When Au2In3Sb (R3m) is calculated with PBEsol, the density of states within about 0.4 eV of the Fermi level is 0.365 states/eV per atom.
When a neutral Si vacancy (next to 1 Ge, 4 Mo, 4 Si and 1 W) in WMoGeSi3 (P4mm) (24-atom cell) is calculated with PBEsol, the density of states within about 0.4 eV of the Fermi level is 0.359 states/eV per atom.
When Cl substituting for Se (Cl_Se) in a sheet of TaSe2 (12.5% Cl) is calculated with PBEsol, the density of states within about 0.4 eV of the Fermi level is 0.484 states/eV per atom.
When a neutral missing Ge atom (V_Ge) in W5Ge3 (P63/mcm) (32-atom cell) is calculated with PBE, the density of states within about 0.4 eV of the Fermi level is 0.636 states/eV per atom.